Relaxed structures from a DFT study of the gas-phase protolysis AlH(CH3)2 + CH3CH(CH3)OH → AlH(CH3CH(CH3)O)(CH3) + CH4

They can include metastable forms and fragments. Learned potentials proposed many of the starting structures.

The reactants' complex (1 Al, 5 C, 15 H and 1 O atoms, singlet), relaxed in ωB97X-D3(BJ):
22
pbc="F F F"
Al -0.369 0.711 1.377
C 1.324 0.282 2.28
H 2.173 0.838 1.843
H 1.279 0.567 3.347
H 1.583 -0.79 2.252
C -0.822 2.618 1.12
H -1.69 2.783 0.455
H 0.023 3.208 0.719
H -1.088 3.083 2.085
H -1.603 -0.303 1.601
C 0.362 -2.039 -0.491
H 0.084 -3.013 -0.921
H 1.443 -1.886 -0.628
H 0.139 -2.063 0.585
C -0.423 -0.94 -1.179
H -1.499 -1.066 -0.97
C -0.175 -0.855 -2.675
H -0.741 -0.025 -3.131
H 0.896 -0.71 -2.884
H -0.504 -1.785 -3.162
O -0.016 0.321 -0.56
H -0.376 1.064 -1.063
